Within harmonic transition-state theory on optB88-vdW//rev-vdW-DF2, the reaction Me-amd* → CH3NC(CH3)NCH2* + H* on Ru(10-15) precovered with 17.7 Si per nm² (1.35 nm² cell, Me-amd: N,N'-dimethylacetamidinate) (remark: the same calculation in rev-vdW-DF2 missed its lab check on clean surfaces' barriers; the surface itself rearranges; the layer rearranges into a lower form than its reference; the layer is metastable; a lower path, on which other bonds change too, may exist) is found to have a log10 k_fwd (s⁻¹) at 200 °C of -3.8, a log10 k_fwd (s⁻¹) at 300 °C of -0.9 and a log10 k_fwd (s⁻¹) at 400 °C of 1.1.

the dissociation of adsorbed AlH(CH3)2 into adsorbed AlH(CH3) and CH3 on the Al/Ni-terminated NiAl(110) surface bearing 7.5 Cl atoms per nm² (0.94 nm² cell) was studied in harmonic transition-state theory on optB88-vdW//rev-vdW-DF2 (remark: the same calculation in rev-vdW-DF2 missed its lab check on clean surfaces' barriers; the layer rearranges into a higher form than its reference, and a lower one may exist), where its log10 k_fwd (s⁻¹) at 200 °C equals 8.3, its log10 k_fwd (s⁻¹) at 300 °C equals 9.0 and its log10 k_fwd (s⁻¹) at 400 °C equals 9.5.

Within harmonic transition-state theory on RPBE//rev-vdW-DF2, the reaction MoH2(EtCp)2* + H* → MoH(EtCp)2* + H2* on Mo(110) precovered with 9.1 H per nm² (1.75 nm² cell) (remark: an adsorbate's ring lies on the surface, and has nearly left its metal; the barrier may be too high, as the path starts above the reactants' lowest state; may be too fast, as any rise to the separated fragments isn't counted) is found to have a lg(kf/s⁻¹) at 200 °C, site-normalised, unit coverages of -11.8, a lg(kf/s⁻¹) at 300 °C, site-normalised, unit coverages of -7.4 and a lg(kf/s⁻¹) at 400 °C, site-normalised, unit coverages of -4.3.

the reaction Al(EtCp)(CH3)* → Al(CH3)* + (EtCp)* on Al/Ir-terminated IrAl(110) was studied in harmonic transition-state theory on RPBE//rev-vdW-DF2 (remark: an adsorbate's ring lies on the surface, and has nearly left its metal), where its log10 k_fwd (s⁻¹) at 200 °C equals 9.8, its log10 k_fwd (s⁻¹) at 300 °C equals 10.4 and its log10 k_fwd (s⁻¹) at 400 °C equals 10.8.

the reaction Ir(EtCp)(CO)2* + O* → Ir(cyclo[C(CHCH3)CHCHCHCH])(CO)2* + OH* on Ir(111) precovered with 7.4 O per nm² (1.61 nm² cell) was studied in harmonic transition-state theory on RPBE//rev-vdW-DF2 (remark: may be too fast, as any rise to the separated fragments isn't counted), where its lg(kf/s⁻¹) at 200 °C, site-normalised, unit coverages equals -1.7, its lg(kf/s⁻¹) at 300 °C, site-normalised, unit coverages equals 0.8 and its lg(kf/s⁻¹) at 400 °C, site-normalised, unit coverages equals 2.6.

Within harmonic transition-state theory on RPBE//rev-vdW-DF2, the reaction Ru(C6H6)(chd)* → Ru(cyclo[CH2CHCHCHCHCH])(C6H6)* + H* on Al-terminated RuAl(100) precovered with 1.9 CH3CH(CH2)CH3 per nm² (1.61 nm² cell, chd: 1,3-cyclohexadiene) (remark: may be too fast, as any rise to the separated fragments isn't counted; the reactant is unbound in this method, so this means little) is found to have a log10 k_fwd (s⁻¹) at 200 °C of 0.8, a log10 k_fwd (s⁻¹) at 300 °C of 3.0 and a log10 k_fwd (s⁻¹) at 400 °C of 4.5.

Within harmonic transition-state theory on r²SCAN+rVV10//rev-vdW-DF2, the reaction Ni(CH3CH(CH2)NC(CH3)NCH(CH3)CH3)(iPr-amd)* → Ni(iPr-amd)* + CH3CH(CH2)NC(CH3)NCH(CH3)CH3* on Ni/Si-terminated NiSi(010) (axes b < a < c) (iPr-amd: N,N'-diisopropylacetamidinate) (remark: the same calculation in rev-vdW-DF2 missed its lab check on barriers; the surface itself rearranges; no saddle, as the path falls straight to the products) is found to have a log10 k_fwd (s⁻¹) at 200 °C of 11.9, a log10 k_fwd (s⁻¹) at 300 °C of 12.0 and a log10 k_fwd (s⁻¹) at 400 °C of 12.0.

CH3C(CH2)CH2* dissociating to CH3C(CH)CH2* + H* on Al/Cu-terminated θ-CuAl2(101) was studied in harmonic transition-state theory on optB88-vdW//rev-vdW-DF2 (remark: the same calculation in rev-vdW-DF2 missed its lab check on barriers; the surface itself rearranges), where its log10 k_fwd (s⁻¹) at 200 °C equals 1.1, its log10 k_fwd (s⁻¹) at 300 °C equals 3.2 and its log10 k_fwd (s⁻¹) at 400 °C equals 4.6.

the reaction RhCp(CO)2* → Rh(CO)2* + (Cp)* on Rh(211) precovered with 7.9 O per nm² (1.78 nm² cell) was studied in harmonic transition-state theory on optB88-vdW//rev-vdW-DF2 (remark: the same calculation in rev-vdW-DF2 missed its lab check on clean surfaces' barriers; the layer rearranges into a higher form than its reference, and a lower one may exist; an adsorbate's ring lies on the surface, and has nearly left its metal; may be too fast, as any rise to the separated fragments isn't counted), where its log10 k_fwd (s⁻¹) at 200 °C equals 8.1, its log10 k_fwd (s⁻¹) at 300 °C equals 9.0 and its log10 k_fwd (s⁻¹) at 400 °C equals 9.7.

Within harmonic transition-state theory on RPBE//rev-vdW-DF2, dissociation of adsorbed CH3CH(CH3)NCCH3 into CH3C(CH3)NCCH3* and H* on Al-terminated Ni2Al3(10-11) is found to have a log10 k_fwd (s⁻¹) at 200 °C of 2.6, a log10 k_fwd (s⁻¹) at 300 °C of 4.5, a log10 k_fwd (s⁻¹) at 400 °C of 5.8 and a log10(k_rev/s⁻¹) at 300 °C, per site at unit coverages of 4.5.

Within harmonic transition-state theory on optB88-vdW//rev-vdW-DF2, the dissociation of adsorbed Al(C2H5)3 into adsorbed Al(C2H5)2 and C2H5 on the Al/Rh-terminated RhAl(110) surface bearing 5.9 Cl atoms per nm² (1.01 nm² cell) (remark: the same calculation in rev-vdW-DF2 missed its lab check on clean surfaces' barriers; the layer rearranges into a higher form than its reference, and a lower one may exist; it may split as it lands; the saddle has no imaginary mode on a rigid slab; may be too fast, as any rise to the separated fragments isn't counted) is found to have a log10 k_fwd (s⁻¹) at 200 °C of 9.1, a log10 k_fwd (s⁻¹) at 300 °C of 9.7 and a log10 k_fwd (s⁻¹) at 400 °C of 10.1.

Within harmonic transition-state theory on rev-vdW-DF2, AlH2I* → AlHI* + H* on D0₂₃-ZrAl3(110), Al-terminated (remark: this method missed its lab check on barriers) is found to have a log10 k_fwd (s⁻¹) at 200 °C of 9.8, a log10 k_fwd (s⁻¹) at 300 °C of 10.5, a log10 k_fwd (s⁻¹) at 400 °C of 11.0, a log10(k_rev/s⁻¹) at 300 °C, per site at unit coverages of 11.7 and a log10 of the probability of reaction per surface impingement from the gas at 300 °C of 0.0.